Computed values

With ωB97M(2)//PBE0-D3(BJ), we obtain for gaseous Pd(EtCp)2 (remark: a ground state's spin is unsure) a relative energy of the singlet state with respect to the triplet of -15.7 kJ mol⁻¹.
With r2SCAN ΔSCF on r2SCAN+rVV10 geometries, we obtain for a C atom (bonded to 3 H and Hf, and to 2 Mo of the surface) of intact adsorbed HfCp2Me2 on 0.5 ML O(3-fold hollow)/Mo(110)-(2×1) (θ = 0.89 nm⁻²) (remark: not checked against measurements; at best metastable, as a reacted form is lower) a core-level C 1s binding-energy shift (relative to C bonded to 3 H and Hf in gaseous HfCp2Me2, after adding the adsorbate-free surface's work function) of 1.18 eV, an initial-state part of the C 1s shift (relative to C bonded to 3 H and Hf in gaseous HfCp2Me2, after adding the adsorbate-free surface's work function) of 3.57 eV and a final-state (screening) part of the C 1s shift (relative to C bonded to 3 H and Hf in gaseous HfCp2Me2, after adding the adsorbate-free surface's work function) of -2.39 eV.
With rev-vdW-DF2, we obtain for the step c-[CH(SiH3)CHCHCHCH](ad) → c-[CH(SiH2)CHCHCHCH](ad) + H(ad) on the Si-terminated (011) facet of PtSi (b < a < c) (remark: DFT didn't follow the whole path) a dTS(Si-H), breaking bond of 1.73 Å, an imaginary frequency of the transition state (magnitude, rigid slab) of 81 cm⁻¹, a q_ads(TS), net Bader charge of -0.86 e and a ΔZPE‡ (forward) of -0.05 eV.
With PBEsol on HSE06 geometries, we obtain for an interstitial hydrogen atom next to a missing gallium atom in zinc-blende gallium arsenide (charge 0, spin 1, about Cs symmetry, nucleus: As with 3 Ga at 2.44 to 2.47 Å, 3.68 Å from the atom with the most spin) (remark: the ground state is unsure; not a gapped ground state in this method; rough, as it's sensitive to the k-mesh) a ⁷⁵As nuclear quadrupole coupling constant of 25.1 MHz.
With a collision-limit estimate on CCSD(T)//PBE0-D3(BJ), we obtain for the gas-phase reaction [AlCl2(SH)]2 → 2 AlCl2(SH) (remark: not checked against measurements) a log10 of the upper limit to the high-pressure-limit rate constant (s⁻¹) at 200 °C of 2.2, a log10 of the upper limit to the high-pressure-limit rate constant (s⁻¹) at 300 °C of 5.4 and a log10 of the upper limit to the high-pressure-limit rate constant (s⁻¹) at 400 °C of 7.6.
Calculations on gaseous MoO2⁻ (quartet, anion of: molybdenum dioxide) with r2SCAN-D4//ωB97X-D3(BJ) (remark: the doublet is spin-contaminated, so the true gap may differ much) yield a doublet–quartet electronic energy gap (ED − EQ) of 0.28 eV.
Calculations on the bare, flat (110) face of bcc tungsten (1×1 surface unit cell) with PBEsol + spin-orbit coupling + Boltzmann transport (remark: the same calculation in r2SCAN missed its lab check) yield a complement of the specularity parameter, 1 - p (0 for specular scattering) of 0.066, a Δρ·d per surface, thick-film limit, averaged over current directions of 1.05 μΩ cm nm, a thickness-normalised excess resistivity Δρ·d for one surface of a thick film, current in the [001] direction of 0.52 μΩ cm nm, a thickness-normalised excess resistivity Δρ·d for one surface of a thick film, current in the [1-10] direction of 1.57 μΩ cm nm, a diffuse fraction (1 − p) for the unrelaxed atomic positions, 0 for mirror-like reflection of 0.069 and a (ρ_film − ρ0)·t/2 for a thick film with two identical, totally diffuse surfaces of 15.76 μΩ cm nm.
With rev-vdW-DF2, we obtain for the reaction SiCl4* → SiCl3* + Cl* on Cu(111) (remark: not checked against measurements) a ΔE of reaction with adsorbates at infinite separation of -0.69 eV.
With transition-state theory on HSE06-D3(BJ)//r2SCAN+rVV10, we obtain for the reaction GeH4(g) → GeH3* + H* (dissociative adsorption) at two neighbouring atoms of a step's edge (bare Si and bare Si) on otherwise H-covered Si(001)-2×1 with unrebonded SB steps (4.73 nm² cell) (remark: r2SCAN+rVV10 missed its lab check on barriers; a spin crossing wasn't calculated) a log10 of the reaction rate per free site in s⁻¹ from the gas at 1 Torr and 400 °C of 3.9, a log10 of the reaction rate per free site in s⁻¹ from the gas at 1 Torr and 600 °C of 3.6, a log10 of the reaction rate per free site in s⁻¹ from the gas at 1 Torr and 800 °C of 3.5, a log10 of the reaction rate per free site in s⁻¹ from the gas at 1 Torr and 1000 °C of 3.5, a log10 of the surface reaction rate constant in s⁻¹, starting from the adsorbed state, at 400 °C of 10.3 and a log10 of the surface reaction rate constant in s⁻¹, starting from the adsorbed state, at 600 °C of 10.4.
With DFT-r2SCAN, we obtain for Si substituting for Al at the metastable form of the coincidence interface of IrAl(110) with O-terminated α-quartz SiO2(0001) (Γ = 1/1.27 atoms/nm², 10:6 interface supercell, twisted by 0°, SiO2 lattice strained 1.4% and -0.6%) (remark: this method missed its lab check; an idealized interface, with no sites tried inside the SiO2; the partner has distorted; the clean interface may be only metastable; the host has moments that may be an artifact; the conductor would break within itself first; the fracture surfaces are metastable; the bare oxygen-rich face may have a lower form) a Rice-Wang ΔW_sep per solute, solute retained on the cleaved IrAl surface (< 0 embrittling) of -0.42 eV and a change in work of separation per unit area, solute on the IrAl fracture surface of -0.05 J/m².
With ωB97M-V//PBE0-D3(BJ), we obtain for the gas-phase reaction S(NEt2)2 → S(NEt2) + NEt2 (remark: not checked against measurements) a bond dissociation energy at 298 K (as an enthalpy) of 194.2 kJ mol⁻¹, a reaction free energy at 298 K and 1 bar of 134 kJ mol⁻¹, a reaction free energy at 500 K and 1 bar of 93 kJ mol⁻¹ and a reaction free energy at 700 K and 1 bar of 52 kJ mol⁻¹.
With r2SCAN-D4//ωB97X-D3(BJ), we obtain for the gas-phase dissociative ionization e⁻ + ZnMe(SH) → ZnMe + SH⁺ + 2 e⁻ (remark: not checked against measurements) a minimum energy thermochemically required for the reaction at 0 K of 14.01 eV.
Calculations on the reactant complex of the gas-phase ligand exchange Al(CH3CH(CH3)O)(CH3)2 + SiH3N(CH3)2 → Al(N(CH3)2)(CH3)2 + SiH3OCH(CH3)2 (singlet) with ωB97X-D3(BJ) yield a Si-O internuclear distance for the bond formed in going from reactants to products of 2.00 Å and a bond order (Mayer) of the Si–O bond formed on going from reactants to products of 0.46.
With DFT-HSE06, we obtain for alpha-NaHg (relaxed using the r2SCAN functional, c the shortest axis and b the longest) an a-axis ρ₀λ figure of merit in the constant-mean-free-path approximation of 15.5 ×10⁻¹⁶ Ω m², a product of bulk resistivity and electron mean free path for current along b, with constant mean free path of 32.6 ×10⁻¹⁶ Ω m², a c-axis ρ₀λ figure of merit in the constant-mean-free-path approximation of 14.1 ×10⁻¹⁶ Ω m² and a resistivity scaling figure of merit ρλ (constant-λ approximation, from orientation-averaged σ) of 18.0 ×10⁻¹⁶ Ω m².
Calculations on Si(OH)2(NH2)(OSiH3)(aq) + H3PO4(aq) → Si(OH)2(NH2)(OP(O)(OH)2)(aq) + SiH3(OH)(aq) (1 M undissociated species in pure water, implicit solvent only) with ωB97M-V/SMD//B3LYP-D4 (remark: checked against only a few measurements) yield a ΔG_rxn at 25 °C of 0.4 kJ mol⁻¹ and a reaction energy (electronic, no ZPE or thermal corrections) of -13.8 kJ mol⁻¹.
Calculations on the second transition state in the aqueous cleavage of the Si-O bond of Si(OH)3-OSi(OH)3 (a cluster model of SiO2) by water (helped by HF) (3 further explicit waters, etchant at 1 mol/L, associative path; at this point: Si-O breaks and 2 H transfers) with ωB97M-V/SMD//B3LYP-D4 yield a Wiberg index of the scissile Si–O bond to the leaving group of 0.39, an IAO-derived charge of the silicon center of 1.88 e and an intrinsic atomic orbital (IAO) charge of the departing oxygen of -0.94 e.
Calculations on Fe on Al's site in alpha-Al2O3 (space group R-3c) (charge 0, spin 5/2, about C3 symmetry, nucleus: Fe with 6 O at 1.92 to 2.07 Å, part of the defect and with the most spin) with DFT-HSE06 yield a N↑ − N↓ in the atom's Voronoi cell of 4.276 electrons, a s-projected spin magnetization within the atom's PAW sphere of 0.012 electrons, a site-projected net spin of p character (PAW sphere) of 0.025 electrons and a d contribution to the site's PAW-sphere spin magnetisation of 4.203 electrons.
Calculations on an O atom (neighbours Zn at 2.05 Å (which has 4 O), Zn at 2.05 Å (4 O), Zn at 2.13 Å (3 O), In at 2.16 Å (5 O); 1.91 Å from the defect) at an O vacancy (charge 0; the missing O was bonded to 1 In and 3 Zn; nearest metals Zn at 1.4 Å, Zn at 1.8 Å, In at 2.0 Å, Zn at 2.5 Å and Zn at 3.1 Å) in amorphous In-Zn oxide (In:Zn = 1:3) with LAK on r2SCAN geometries (remark: such values missed their lab check; a learned potential made the glass; the structure isn't a minimum in HSE06) yield a ¹⁷O QCC (C_Q) of 2.67 MHz and a quadrupolar asymmetry parameter ηQ of 0.43.
With RPBE + transition-state theory with a kT/h prefactor, we obtain for oxygen vacancy (V_O) close to the interface between amorphous HfO2 and amorphous InGa3Zn2O8 (5.5 Å into the amorphous HfO2 from interface 2, total charge 0, reaction: the O vacancy + H2 → 2 H on its cations) (remark: one path at one site in one model; the H2 is bound to the site; may include a change elsewhere in the stack; more than one step, with one saddle converged; a lower spin state wasn't relaxed; not checked against measurements) a decadic logarithm of the ZPVE-corrected rate constant of the reverse reaction in s⁻¹ at 125 °C of -9.3 and a decadic logarithm of the ZPVE-corrected rate constant of the reverse reaction in s⁻¹ at 400 °C of 0.0.
With DFT-PBEsol, we obtain for the band of the symmetric Si-H stretch of SiH3 bonded to Ge (one mode per cell) at the reacting site after the step SiH4(g) → SiH3* + H* (at two bonded surface atoms (bare Ge and bare Ge)) on otherwise H-covered Ge(110) (1.4 nm² cell) (remark: not checked against measurements; the product may have lower forms) a surface-normal component of the infrared intensity per cell of 26 km/mol.
Calculations on interstitial gold in monoclinic AuAl (space group P2_1/m, No. 11) (lattice parameter β = 92 deg) with RPBE + transition-state theory with r2SCAN vibrations (remark: the same calculation in r2SCAN missed its lab check on diffusion in compounds) yield a lg D of the migrating defect in the [010] direction (b axis), D in cm² s⁻¹, 300 °C of -6.2.
With scalar-relativistic CCSD(T), we obtain for a free pair of neutral boron and vanadium atoms (lowest state identified, atoms colliding head-on, vs. initial relative kinetic energy) (remark: not checked against measurements) a minimum interatomic separation R_min in a collision at 1 eV of 1.387 Å, a minimum interatomic separation R_min in a collision at 3 eV of 1.282 Å, a minimum interatomic separation R_min in a collision at 10 eV of 1.102 Å, a minimum interatomic separation R_min in a collision at 100 eV of 0.694 Å, a minimum interatomic separation R_min in a collision at 300 eV of 0.497 Å and a minimum interatomic separation R_min in a collision at 1000 eV of 0.3083 Å.
Calculations on an O atom (bonded to 2 In and 1 Ga at 1.83 to 2.22 Å) in underdense amorphous InGaZnO4 of density 4.75 g/cm³ (no defects, quench #7) with DFT-r2SCAN (remark: such values missed their lab check; a learned potential made the glass; the sign means little, as η is near 1) yield a ¹⁷O QCC (C_Q) of 3.06 MHz and a quadrupolar asymmetry parameter ηQ of 0.99.
With DFT-r2SCAN, we obtain for bulk ZnO (P63mc) in which tin occupies 2.78% of the zinc positions (impurity density 1.2×10²¹ cm⁻³) (host at its undoped r2SCAN lattice constants, with an ordered array of neutral impurities) (remark: not checked against measurements) a direction-averaged linear strain of the lattice at zero stress of 0.440 %, an eigenstrain along the c axis of 0.741 %, a basal-plane strain upon cell relaxation of 0.290 %, a dopant-induced linear strain normalized to dopant density of 3.75 Å³ and a calculated bandgap shift caused solely by the dopants' lattice strain of -0.025 eV.
With DFT-HSE06, we obtain for an interstitial C atom close to the interface between SiO2 and 4H-SiC(1-100) (0.1 Å into the amorphous SiO2 from interface 1, bonded to 1 C + 1 O + 1 Si at charge +2, bonded to 1 C + 3 Si at charge -2, Fermi level at the VBM of 4H-SiC, against graphite) (remark: one site in one model; includes a wider rearrangement of the stack; not checked against measurements) an E^f (q = 0) of 3.43 eV.
With ωB97M-V//ωB97X-D3(BJ), we obtain for the gas-phase dissociation MoO2(NEt2) → MoO2 + NEt2 (remark: not checked against measurements) a bond strength (BDE, 0 K) of 3.82 eV.
Calculations on interstitial tungsten diffusion in tetragonal HfSiO4 (hafnium silicate) (space group I4_1/amd, No. 141) (path: the lowest for long-range travel along one line, charge +2) with DFT-HSE06 (remark: the supercell may bias an open shell's anisotropy; not checked against measurements) yield a lowest principal value of the elastic dipole difference, saddle point minus orientation-averaged ground state (positive = expansive) of -3.5 eV, a second-largest eigenvalue of the migration dipole tensor P_sad − ⟨Pgs⟩, ground state averaged over its orientations, positive sign for dilation of 4.5 eV and a largest eigenvalue of ΔPij = Pij(saddle) − ⟨Pij(ground state)⟩ averaged over orientations (positive for lattice expansion) of 11.5 eV.
With ωB97M-V//ωB97X-D3(BJ), we obtain for the SiCl + rearranged SiH3O⁺ + 2e⁻ channel in the electron ionization of gas-phase SiCl(OSiH3) (remark: not checked against measurements) a minimum energy thermochemically required for the reaction at 0 K of 11.65 eV.
With HSE06 on r2SCAN geometries, we obtain for an O atom (bonded to 1 In and 2 Ga; 3.36 Å from the defect) at interstitial H (charge -1; as a hydroxyl; nearest metals Zn at 2.5 Å, In at 2.7 Å, Ga at 2.8 Å, In at 2.8 Å and In at 3.0 Å) in amorphous multicomponent oxide with In, Ga and Zn cations in a mole ratio of 1:3:2 (remark: such values missed their lab check; a learned potential made the glass; metals trap two of the electrons, and in HSE06 such forms are almost never as stable as charge +1; includes a lasting rearrangement of the glass) a ¹⁷O QCC (C_Q) of 4.70 MHz.
With r2SCAN+rVV10//rev-vdW-DF2, we obtain for SiF2I2* on the Ni-terminated δ-Ni2Si(100) surface (axes b < a < c) (remark: the same calculation in rev-vdW-DF2 missed its lab check) an adsorption energy E_ads (negative = bound) of -1.64 eV and an E_form using HF, SiH4, HI and H2 gases as references of -5.63 eV.
Calculations on an interstitial hydrogen atom in hexagonal lanthanum oxide (charge 0, spin 1/2, about D3d symmetry, nucleus: O with 4 La at 2.35 to 2.44 Å and 1 H at 2.47 Å, 2.47 Å from the atom with the most spin, mean of 6 alike) with r2SCAN on HSE06 geometries (remark: this charge is never the stable one; in a test radical the isotropic part was over 25% off the all-electron value) yield a ¹⁷O isotropic hyperfine coupling constant of -14.0 MHz and an axial component of the ¹⁷O hyperfine tensor, (A∥ − A_iso)/2 of -10.1 MHz.
Calculations on cleavage of the SiF3–F bond in gas-phase SiF4 with PBE0-D3(BJ)//ωB97X-D3(BJ) (remark: not checked against measurements) yield a bond strength (BDE, 0 K) of 6.74 eV.